Simulation summary

Ba2AgLiTe2F2 (P-4m2) / rSCAN / electron effective mass m* 0.32 m₀